Calculated properties

| crystal | space group | case | functional | remark | result |
|---|---|---|---|---|---|
| CaSiH | R-3m | (0001) surface plane | r²SCAN | on (0001), next to Ca and Si | dissociative adsorption barrier of gas-phase H2 (r2SCAN) 0.371 eV; r2SCAN transition-state energy for H2 dissociation 0.37 eV |
| KMn2N2 | I4/mmm | (001) surface | r²SCAN | on (001), next to K and N | dissociative adsorption barrier of gas-phase H2 (r2SCAN) 0.133 eV; r2SCAN energy of H2 fragments coadsorbed on neighboring sites 0.12 eV; r2SCAN transition-state energy for H2 dissociation 0.13 eV |
| AgHg2GaTe4 | I-42m | (001) surface plane | r²SCAN | on (001), next to Hg and Te | dissociative adsorption barrier of gas-phase H2 (r2SCAN) 1.54 eV; r2SCAN energy of H2 fragments coadsorbed on neighboring sites 0.91 eV; r2SCAN transition-state energy for H2 dissociation 1.54 eV |
| hexaiodobenzene (C6I6) | - | (010) surface plane | r²SCAN | on (010), nearest to C | dissociative adsorption barrier of gas-phase H2 (r2SCAN) 2.734 eV; r2SCAN transition-state energy for H2 dissociation 2.73 eV |
| Ag2CdGeTe4 | I-4 | (110) surface plane | r²SCAN | on (110), next to Ag and Te | dissociative adsorption barrier of gas-phase H2 (r2SCAN) 1.12 eV; r2SCAN energy of H2 fragments coadsorbed on neighboring sites 0.97 eV; r2SCAN transition-state energy for H2 dissociation 1.12 eV |
| Hg3TeS2 | Imm2 | (010) surface plane | r²SCAN | on the HgS side of (010), next to Hg and S | dissociative adsorption barrier of gas-phase H2 (r2SCAN) 0.872 eV; r2SCAN E_act for H2_ads dissociation 0.95 eV; r2SCAN transition-state energy for H2 dissociation 0.87 eV; r2SCAN energy of H2 fragments coadsorbed on neighboring sites 0.21 eV |
| Y3Pt4Ge6 | P21/m | (001) surface | r²SCAN | on (001), with the saddle 0.03 eV below the gas | dissociative adsorption barrier of gas-phase H2 (r2SCAN) 0 eV |
| SrPd4Si4 | I4/m | (001) surface plane | r²SCAN | on (001), next to Pd | dissociative adsorption barrier of gas-phase H2 (r2SCAN) 0.84 eV; r2SCAN E_act for H2_ads dissociation 0.95 eV; r2SCAN transition-state energy for H2 dissociation 0.84 eV |
| Sc4O | Cmce | (041) surface | the study of a molecule's splitting in DFT (r2SCAN, on a path from the gas that only a learned potential relaxed) | on (041) | dissociative adsorption barrier of gas-phase H2 (r2SCAN) 0 eV |
| Mg2Zr | C2/m | (001) surface plane | r²SCAN | on (001), next to Mg | dissociative adsorption barrier of gas-phase H2 (r2SCAN) 0.343 eV; r2SCAN energy of H2 fragments coadsorbed on neighboring sites -1.20 eV; r2SCAN transition-state energy for H2 dissociation 0.34 eV |
| Ti3N2 | R-3c | (11-23) surface plane | the study of a molecule's splitting in DFT (r2SCAN, on a path from the gas that only a learned potential relaxed) | on (11−23) | dissociative adsorption barrier of gas-phase H2 (r2SCAN) 0 eV |